the aqueous equilibrium [Pt(OH)5(H2O)]⁻ ⇌ [Pt(OH)6]²⁻ + H⁺ by DLPNO-CCSD(T)/CBS//B3LYP-D4 plus ωB97M-V/SMD solvation with no outer waters and a literature proton hydration energy (remark: the same calculation in ωB97M-V/SMD missed its lab check; the method's mean absolute error on like measurements is 4.4 log units) -> acidity constant pK_a at 25 °C 9.8
N(CH3)3 adsorbed on Al/Co-terminated CoAl(110) by optB88-vdW//rev-vdW-DF2 (remark: the same calculation in rev-vdW-DF2 missed its lab check) -> adsorption energy E_ads (negative = bound) -1.02 eV, formation energy taking CH4(g), NH3(g) and H2(g) as reference states 1.60 eV